Task: estimate the G0W0@ωB97X-D3(BJ)//ωB97X-D3(BJ) result for gaseous IrHCl3 (name: trichlorohydridoiridium) (remark: not checked against measurements).
Answer: EB of occupied level 7 (numbered from the HOMO, degenerate levels grouped) 12.1 eV, EB of occupied level 8 (numbered from the HOMO, degenerate levels grouped) 12.5 eV, EB of occupied level 9 (numbered from the HOMO, degenerate levels grouped) 12.7 eV, EB of occupied level 10 (numbered from the HOMO, degenerate levels grouped) 13.0 eV, EB of occupied level 11 (numbered from the HOMO, degenerate levels grouped) 13.6 eV and EB of occupied level 12 (numbered from the HOMO, degenerate levels grouped) 13.9 eV

Q: What does G0W0@ωB97X-D3(BJ)//ωB97X-D3(BJ) give for gaseous Mn(allyl) (name: (allyl)manganese) (remark: not checked against measurements)?
A: The EB of occupied level 7 (numbered from the HOMO, degenerate levels grouped) is 12.4 eV, the EB of occupied level 8 (numbered from the HOMO, degenerate levels grouped) is 12.5 eV, the EB of occupied level 9 (numbered from the HOMO, degenerate levels grouped) is 12.7 eV, the EB of occupied level 10 (numbered from the HOMO, degenerate levels grouped) is 13.0 eV, the EB of occupied level 11 (numbered from the HOMO, degenerate levels grouped) is 13.4 eV and the EB of occupied level 12 (numbered from the HOMO, degenerate levels grouped) is 13.5 eV.

Q: What does G0W0@ωB97X-D3(BJ)//ωB97X-D3(BJ) give for gaseous NiOBr (name: bromooxonickel) (remark: not checked against measurements)?
A: The EB of occupied level 7 (numbered from the HOMO, degenerate levels grouped) is 12.1 eV, the EB of occupied level 8 (numbered from the HOMO, degenerate levels grouped) is 12.6 eV, the EB of occupied level 9 (numbered from the HOMO, degenerate levels grouped) is 12.8 eV, the EB of occupied level 10 (numbered from the HOMO, degenerate levels grouped) is 13.0 eV, the EB of occupied level 11 (numbered from the HOMO, degenerate levels grouped) is 13.2 eV and the EB of occupied level 12 (numbered from the HOMO, degenerate levels grouped) is 13.5 eV.

Q: What does G0W0@ωB97X-D3(BJ)//ωB97X-D3(BJ) give for gaseous Zr(OH) (name: hydroxozirconium) (remark: not checked against measurements)?
A: The EB of occupied level 7 (numbered from the HOMO, degenerate levels grouped) is 36.9 eV and the EB of occupied level 8 (numbered from the HOMO, degenerate levels grouped) is 38.2 eV.

Q: What does G0W0@ωB97X-D3(BJ)//ωB97X-D3(BJ) give for gaseous In(OMe)2 (name: dimethoxoindium) (remark: not checked against measurements)?
A: The EB of occupied level 7 (numbered from the HOMO, degenerate levels grouped) is 13.9 eV, the EB of occupied level 8 (numbered from the HOMO, degenerate levels grouped) is 14.7 eV, the EB of occupied level 9 (numbered from the HOMO, degenerate levels grouped) is 15.1 eV, the EB of occupied level 10 (numbered from the HOMO, degenerate levels grouped) is 15.3 eV, the EB of occupied level 11 (numbered from the HOMO, degenerate levels grouped) is 15.7 eV and the EB of occupied level 12 (numbered from the HOMO, degenerate levels grouped) is 21.4 eV.

Task: estimate the G0W0@ωB97X-D3(BJ)//ωB97X-D3(BJ) result for gaseous InMe(OH) (name: hydroxo(methyl)indium) (remark: not checked against measurements).
Answer: EB of occupied level 7 (numbered from the HOMO, degenerate levels grouped) 14.2 eV, EB of occupied level 8 (numbered from the HOMO, degenerate levels grouped) 15.3 eV, EB of occupied level 9 (numbered from the HOMO, degenerate levels grouped) 21.9 eV, EB of occupied level 10 (numbered from the HOMO, degenerate levels grouped) 24.3 eV, EB of occupied level 11 (numbered from the HOMO, degenerate levels grouped) 24.5 eV and EB of occupied level 12 (numbered from the HOMO, degenerate levels grouped) 24.6 eV

Q: What does G0W0@ωB97X-D3(BJ)//ωB97X-D3(BJ) give for gaseous RuCl2(NH2) (name: amidodichlororuthenium) (remark: not checked against measurements)?
A: The EB of occupied level 7 (numbered from the HOMO, degenerate levels grouped) is 11.8 eV, the EB of occupied level 8 (numbered from the HOMO, degenerate levels grouped) is 11.9 eV, the EB of occupied level 9 (numbered from the HOMO, degenerate levels grouped) is 12.3 eV, the EB of occupied level 10 (numbered from the HOMO, degenerate levels grouped) is 13.2 eV, the EB of occupied level 11 (numbered from the HOMO, degenerate levels grouped) is 13.5 eV and the EB of occupied level 12 (numbered from the HOMO, degenerate levels grouped) is 13.6 eV.

Task: estimate the G0W0@ωB97X-D3(BJ)//ωB97X-D3(BJ) result for gaseous GaHCl (name: chlorohydridogallium) (remark: not checked against measurements).
Answer: EB of occupied level 7 (numbered from the HOMO, degenerate levels grouped) 15.6 eV, EB of occupied level 8 (numbered from the HOMO, degenerate levels grouped) 24.7 eV, EB of occupied level 9 (numbered from the HOMO, degenerate levels grouped) 27.2 eV and EB of occupied level 10 (numbered from the HOMO, degenerate levels grouped) 27.3 eV

Q: What does G0W0@ωB97X-D3(BJ)//ωB97X-D3(BJ) give for gaseous Nb(SH) (name: (sulfanyl)niobium) (remark: not checked against measurements)?
A: The EB of occupied level 7 (numbered from the HOMO, degenerate levels grouped) is 21.2 eV, the EB of occupied level 8 (numbered from the HOMO, degenerate levels grouped) is 37.4 eV and the EB of occupied level 9 (numbered from the HOMO, degenerate levels grouped) is 38.5 eV.

Task: estimate the G0W0@ωB97X-D3(BJ)//ωB97X-D3(BJ) result for gaseous SiMe2F2 (name: difluorodimethylsilane).
Answer: EB of occupied level 7 (numbered from the HOMO, degenerate levels grouped) 15.3 eV, EB of occupied level 8 (numbered from the HOMO, degenerate levels grouped) 15.7 eV, EB of occupied level 9 (numbered from the HOMO, degenerate levels grouped) 16.4 eV, EB of occupied level 10 (numbered from the HOMO, degenerate levels grouped) 17.3 eV and EB of occupied level 11 (numbered from the HOMO, degenerate levels grouped) 18.9 eV

Task: estimate the G0W0@ωB97X-D3(BJ)//ωB97X-D3(BJ) result for gaseous MoCl4(thf)2 (name: tetrachlorobis(tetrahydrofuran)molybdenum) (remark: not checked against measurements).
Answer: EB of occupied level 7 (numbered from the HOMO, degenerate levels grouped) 10.6 eV, EB of occupied level 8 (numbered from the HOMO, degenerate levels grouped) 10.6 eV, EB of occupied level 9 (numbered from the HOMO, degenerate levels grouped) 10.8 eV, EB of occupied level 10 (numbered from the HOMO, degenerate levels grouped) 11.1 eV, EB of occupied level 11 (numbered from the HOMO, degenerate levels grouped) 11.3 eV and EB of occupied level 12 (numbered from the HOMO, degenerate levels grouped) 11.7 eV

Task: estimate the G0W0@ωB97X-D3(BJ)//ωB97X-D3(BJ) result for gaseous TiCl4(OMe2) (name: tetrachloro(dimethyl ether)titanium) (remark: not checked against measurements).
Answer: EB of occupied level 7 (numbered from the HOMO, degenerate levels grouped) 13.0 eV, EB of occupied level 8 (numbered from the HOMO, degenerate levels grouped) 13.4 eV, EB of occupied level 9 (numbered from the HOMO, degenerate levels grouped) 14.1 eV, EB of occupied level 10 (numbered from the HOMO, degenerate levels grouped) 14.6 eV, EB of occupied level 11 (numbered from the HOMO, degenerate levels grouped) 15.2 eV and EB of occupied level 12 (numbered from the HOMO, degenerate levels grouped) 17.3 eV